DFT results

1. gaseous TeCl3, name: tellurium trichloride: binary-encounter-Bethe (BEB) theory on Hartree-Fock orbitals with an ωB97M-V threshold (remark: not checked against measurements) electron-impact ionisation rate coefficient for Maxwellian electrons at kT = 2 eV 2.9e-16 m³/s, electron-impact ionisation rate coefficient for Maxwellian electrons at kT = 3 eV 2.6e-15 m³/s, electron-impact ionisation rate coefficient for Maxwellian electrons at kT = 5 eV 1.8e-14 m³/s, electron-impact ionisation rate coefficient for Maxwellian electrons at kT = 10 eV 9.7e-14 m³/s
2. amorphous InGaZnO4 surface with an OH density of 6.9 nm⁻², reaction O-H* + Ru(EtCp)2 → O-Ru(EtCp)* + EtCpH (Ru(EtCp)2 = bis(ethylcyclopentadienyl)ruthenium), 1.16 nm² slab cell, gas phase at 10 Pa: transition-state theory on r2SCAN+rVV10 (remark: this method missed its lab check on sticking probabilities; one patch of a glass that a learned potential made; the slab has a lower form) log k_b (base 10, backward reaction, s⁻¹) at 250 °C 7.0, log10 of the fraction of impinging molecules that react at 250 °C -15.3
3. Ru (space group P6_3/mmc), Li solute atom at an Ru lattice site near the I1 SF on (0001): r²SCAN (remark: this method missed its lab check; the reference site may not be converged) change in fault energy per 1% of sites, estimated for a dilute random solid solution -13.0 mJ/m²
4. the reaction MoF6* + B* → MoF5* + BF* on Mo(110): rev-vdW-DF2 (remark: further bonds break past the saddle) d(Mo–F) at the transition state for the bond being cleaved 1.95 Å, length of the forming F-B bond in the transition state 2.13 Å, magnitude of the TS imaginary frequency with the slab atoms held fixed 146 cm-1, net charge on the adsorbate at the saddle point (Bader partitioning) -1.62 e, zero-point energy contribution to the forward activation barrier -0.04 eV
5. SiO2 (amorphous, 1.4 free OH/nm²), one impact of a neutral 50 eV Ar atom, incident at 30° from the normal, on a line that passes 1.84 Å from O 1.0 Å below the top and 1.53 Å from O 2.8 Å below the top, slab at 0 K: r2SCAN molecular dynamics (remark: not checked against measurements; the slab is thin for this impact; one trajectory, not a mean; a learned potential made the glass) N_broken (slab bonds, final) 0.00
6. SiO2 on Si(001) under 1.5% biaxial tension, O atom (bonded to 2 Si at 1.63 Å with an angle of 151°; 6.0 Å from the defect's centre; 5.0 Å into the amorphous SiO2 from the interface) at interstitial H (charge +1; 4.7 Å into the amorphous SiO2 from the interface) in a stack: PBEsol ΔSCF on HSE06 geometries (remark: atoms' shifts narrowly missed their lab check; one small model of the interface) ΔBE(O 1s) vs. the interior mean of defect-free amorphous SiO2 0.52 eV, O 1s binding energy shift due to initial-state effects, relative to the line averaged over the interior of the amorphous SiO2 before the defect is introduced 0.60 eV, O 1s binding energy shift arising from final-state effects, relative to the average line inside the amorphous SiO2 in the absence of the defect -0.08 eV
7. bare amorphous Al2O3, ligand transfer O* + NbF5 → O-NbF4* + F*, which hands F to a top Al atom (originally bonded to 3 O), 1.11 nm² cell: rev-vdW-DF2//r2SCAN+rVV10 (remark: not checked against measurements; one patch of a glass that a learned potential made) reaction energy from the separated reactants to the product -2.29 eV, ΔE (separated reactants → product, best site) -2.86 eV
8. a-In–Ga–Zn–O with cation ratio In:Ga:Zn = 4:2:3, Zn atom (bonded to 4 O; 3.22 Å from the defect) at an O vacancy holding one H (charge +1; as H on metal; the missing O was bonded to 3 In and 1 Zn; nearest metals In at 2.1 Å, In at 2.3 Å, Zn at 2.3 Å, In at 2.4 Å and Zn at 3.2 Å): LAK on r2SCAN geometries (remark: such values missed their lab check; a learned potential made the glass) C_Q(⁶⁷Zn) 14.6 MHz
9. monoclinic HfO2 (space group P21/c), interstitial Ag, in its lowest form at each charge: HSE (remark: the supercell may bias an open shell's anisotropy; not checked against measurements) formation energy change ΔE_form at the VBM for defect charge +2 and a -1.5% hydrostatic change in cell volume 216 meV, formation energy change ΔE_form at the VBM for defect charge +2 and a +1.5% hydrostatic change in cell volume -242 meV, strain-induced shift in formation energy under -2% in-plane biaxial strain on (001), q = +2, E_F = E_VBM 318 meV, strain-induced shift in formation energy under +2% in-plane biaxial strain on (001), q = +2, E_F = E_VBM -370 meV, formation energy relative to the unstrained crystal at -1% strain under [100] uniaxial stress, charge +2, Fermi energy at the valence band edge 41 meV, formation energy relative to the unstrained crystal at +1% strain under [100] uniaxial stress, charge +2, Fermi energy at the valence band edge -46 meV
10. bare GaN(10-10) slab with one Al replacing the nearest like top-layer atom that is not bonded to the active site, reaction NH3(g) → NH2* + H* (dissociative adsorption; NH2 goes to the Ga atom and H to the N atom) at two bonded surface atoms (bare Ga and bare N), periodic surface cell, 1.32 nm²: r2SCAN+rVV10 Bader atomic charge Q(Ga) of the reacting atom in the transition-state structure 1.68 e, Bader atomic charge Q(H) of the reacting atom in the transition-state structure 0.50 e
11. gaseous HfCl(NMe2)2⁺, singlet, cation of: chlorobis(dimethylamido)hafnium: ωB97X-D3(BJ) zero-point energy 4.531 eV
12. m-ZrO2, missing O atom, charge +1, spin 1/2, on the O site with 3 Zr at a mean 2.09 Å, about C1 symmetry, nucleus: O with 3 Zr at 2.06 to 2.12 Å, 3.63 Å from the atom with the most spin: HSE a_iso(¹⁷O) -8.08 MHz, b(¹⁷O) in A∥ = a + 2b -2.75 MHz, e²qQ/h for ¹⁷O 0.73 MHz, nuclear quadrupole coupling asymmetry η 0.76, net unpaired spin inside the atomic Voronoi polyhedron 0.041 electrons, spin-up minus spin-down s occupation in the atom's PAW sphere 0.001 electrons
13. AlClI* on Al-terminated Al3Ti(110): rev-vdW-DF2 minimum bond length from adsorbed-species aluminum to surface titanium 2.58 Å, shortest bond from adsorbate Al to surface Al 2.87 Å, minimum bond length from adsorbed-species chlorine to surface aluminum 2.60 Å, minimum bond length from adsorbed-species iodine to surface aluminum 3.04 Å, adsorbate Al–Cl bond length 2.26 Å, adsorbate Al–I bond length 2.63 Å
14. clean tungsten (110) surface, reaction AlCl3 → AlCl2* + Cl* at a full inhibitor layer of (dimethylamino)trimethylsilane (bound by SiMe3(NMe2) → SiC5H14N* + ½ H2; 2.0 per nm²), less one molecule per cell,, 1.48 nm² slab cell, gas phase at 10 Pa: transition-state theory on rev-vdW-DF2//r2SCAN+rVV10 (remark: not checked against measurements; with estimated vibrations) E_a(from adsorbed state, 250 °C) in the Arrhenius rate law 0.12 eV, log10 of the surface reaction rate constant relative to the adsorbed state, k in s⁻¹, T = 250 °C 11.9, log k_b (base 10, backward reaction, s⁻¹) at 250 °C 12.2, log₁₀ of the forward reaction rate per surface site (s⁻¹) at 250 °C, back reaction ignored 4.3
15. surface-bound CH3CC on aluminum-terminated θ-CuAl2(001): r2SCAN+rVV10//rev-vdW-DF2 (remark: the same calculation in rev-vdW-DF2 missed its lab check; the surface itself rearranges) E_form using CH4 gas and H2 gas as references 4.10 eV
16. rutile TiO2 with 1 Hf for Ti in 8 formula units, (001) film at +2% biaxial strain, space group C2: r2SCAN+rVV10 (remark: not checked against measurements) normalised weight w_O at the valence band edge 0.96, CBM Ti fraction 0.95
17. HfO2 with an interfacial layer of SiO2 on Si0.75Ge0.25(001) strained to match silicon, O atom (bonded to 2 Si at 1.61 to 1.64 Å with an angle of 124°; 2.4 Å into the amorphous SiO2 from the SiO2/HfO2 interface nearest the channel's lower face) in a stack: HSE (remark: one small model of the interface; the alloy is an ordered stand-in) O IAO charge (ground state) -0.92 e
18. Sn(NMe2)4 adsorbed on hydroxylated bixbyite Y2O3(111), with 3.1 bridging OH per nm², coverage 0.52 × 10¹⁴ cm⁻², molecular state: HSE06-D3//r2SCAN+rVV10 (remark: not checked against measurements) adsorption energy (negative if bound) -2.40 eV
19. diamond cubic Si (space group Fd-3m), pair made of a substitutional Au atom and a F interstitial defect, charge -1, spin 1/2, about Cs symmetry, nucleus: Si with 4 Si at 2.35 to 2.36 Å, 3.79 Å from the atom with the most spin: r2SCAN on HSE06 geometries (remark: sensitive to the k-mesh) net unpaired spin inside the atomic Voronoi polyhedron 0.034 electrons
20. Ir(C2H4)2(acac)/purge/NH3/purge cycle for thermal ALD of Ir on Ir(111), doses: 10 Pa for 2 s then 100 Pa for 10 s, with 5 s purges, acac: acetylacetonate: a mean-field microkinetic model on rev-vdW-DF2 (worse than guessing on published processes) (remark: this model missed its lab check; the model has no sink for the precursor's carbon, so any that stays limits growth; the precursor may go on decomposing, so the real window may end far lower; the film may be impure) T_low of the atomic layer deposition window, scanned from 50 to 400 °C 325 °C
21. β-Si3N4(0001) terminated with 6.0 NH2 and 6.0 NH groups per nm², reaction N-SiH(NMe2)2* + NH3 → N-SiH(NH2)(NMe2)* + HNMe2 (co-reactant's ligand exchange; following N-H* + SiH(NMe2)3 → N-SiH(NMe2)2* + HNMe2; the grafted Si is bonded to one NH of the surface), periodic surface cell, 1.50 nm²: ωB97M-V//r2SCAN+rVV10 with a CCSD(T) cluster correction (remark: r2SCAN+rVV10 missed its lab check on barriers) ΔE‡ (from the adsorbed state) 1.85 eV, ΔE‡ measured from the infinitely separated reactants 1.46 eV, reverse barrier from the adsorbed products 1.63 eV
22. hexagonal GaN, pair made of a H interstitial defect and a N interstitial, charge 0, C1 symmetry, local vibrational mode: the highest of 8, mainly a stretch of N-H: HSE06 at r2SCAN's lattice vibrational frequency in the harmonic approximation 3323 cm-1
23. surface reaction COH_ads → OH_ads + C_ads over Ni(111): harmonic transition-state theory on r2SCAN+rVV10//rev-vdW-DF2 (remark: the same calculation in rev-vdW-DF2 missed its lab check on barriers) log10 of the forward rate coefficient in s⁻¹ at 200 °C -5.6, log10 of the forward rate coefficient in s⁻¹ at 300 °C -2.4, log10 of the forward rate coefficient in s⁻¹ at 400 °C -0.2, log₁₀(k_−1/s⁻¹), reverse step, per site with θ = 1 for each reacting adsorbate, T = 300 °C -1.8
24. gas-phase ion-pair formation e⁻ + Ge(OMe)3 → Ge(OMe)2⁻ + OCH3⁺ (rearranged) + e⁻: CCSD(T)//ωB97X-D3(BJ) (remark: not checked against measurements) thermochemical threshold at 0 K 8.49 eV